At the HSE06@PBE level, BaSrZr2O6 (Imm2) shows a calculated energy band gap of 5.3 eV.

At the HSE06@PBE level, CdGe2I6 (P-3m1) (+0.75% shear strain between [11-20] and [1-100]) shows a calculated min. direct gap of 2.748 eV.

At the WC level, Y2InGaO6 (R3) (P = 16 GPa) shows a calculated min. direct gap of 3.162 eV.

According to DFT (PBEsol), WO3 (Pm-3m) (under biaxial strain of -1% in the (001) plane) (remark: doubtful) has a lowest zone-centre optic mode frequency (negative when imaginary) of -324.7 cm^-1.

According to SevenNet-l3i5+D3(BJ) (machine-learned potential), InGaSSe (Pm) (+1.5% uniaxial deformation along [100]) has an energy relative to the unstrained structure of 1.009 meV atom⁻¹ and a uniaxial stress (tension positive) of 0.849 GPa.

According to SevenNet-l3i5 (machine-learned potential), TiTaMoSi6 (P2) has a bulk elastic modulus of 176 GPa.

According to DFT (PBE), LuCrO3 (R-3c) has an E_f of -2.8 eV atom⁻¹.

According to PET-MAD-S 1.6 (machine-learned potential), Cs2AgSbBr6 (P4/mmm) (P4/mmm ordering, 67% unlike pairs) has an energy relative to the Fm-3m ordering of 16.44 meV atom⁻¹.

At the DFT (PBEsol) level, an atomically thin sheet of InSbTe3 (in the BiSbTe3 lattice) shows a WF of 5.2 eV.

At the DFT (PBEsol) level, NbWV2O8 (Cmm2) (ε_biax = +2.4% in the (100) plane, all other strains zero) shows an average nearest-neighbour interatomic distance of 1.965 Å, a shortest V nearest-neighbour distance of 1.942 Å and a longest V–X distance (X = first-shell neighbor) of 2.129 Å.

According to SevenNet-l3i5 (machine-learned potential), RuCoTiSi6 (Imm2) has an atomic volume of 15 Å³ per atom.

According to PET-OMat-S (machine-learned potential), TiNbSi4 (F222) (under biaxial strain of -0.75% in the (001) plane) has an energy relative to the unstrained structure of 1.786 meV atom⁻¹ and an avg. in-plane stress (+ = tension) of -2.605 GPa.

At the DFT-LDA level, Re2SSe2Te (P3m1) shows an E_f of -0.1 eV atom⁻¹.

According to DFT-LDA, KNaNiF4 (Fmm2) (P = 5 GPa) has a calculated energy band gap of 1.4 eV.

According to DFT (PBEsol), BaSrTi2O6 (Fm-3m) (+1.5% uniaxial deformation along [111]) (remark: without LO-TO splitting) has a highest Γ-point phonon frequency of 778 cm^-1.

According to BLYP, a sheet of VCl3 (-1.2% biaxial strain in its plane) has a WF of 5.8 eV.

According to HSE06 hybrid DFT, a sheet of Pt3SSe5 (on the lattice of Sn3SSe5) (remark: doubtful) has a valence band maximum below the vacuum level of 6.3 eV.

At the DFT (PBEsol) level, Ga5BP6 (P3m1) shows a me* of 0.24 m₀.

According to CHGNet 0.3.0 (machine-learned potential), In2AlAs2Sb (Imm2) (-2% uniaxial deformation along [001]) has a lowest zone-centre optic mode frequency (negative when imaginary) of 20.08 cm^-1.

According to DFT (PBE), PbTi2HfO6 (R32) has an E_f of -2.5 eV atom⁻¹.

At the WC level, tetragonal Mo2B (I4/mcm) (ε_biax = +2% in the (001) plane, all other strains zero) shows a density of states N(E) averaged over approximately EF ± 0.2 eV of 0.772 states/eV per atom.

At the SevenNet-0 (machine-learned potential) level, an atomically thin sheet of FeTe shows a lowest zone-centre optic mode frequency (negative when imaginary) of 68.08 cm^-1.

In experiments on unstrained ZnS (zincblende, F-43m), the band gap is 3.68 eV (300 K). At the GW (G0W0 from PBE) level, zinc-blende ZnS (F-43m) (+1.6% biaxial strain in the (001) plane) shows a calculated energy band gap of 3.2 eV.

According to DFT (PBEsol), Ga3Al3P4As2 (Pmm2) has a me* of 0.33 m₀.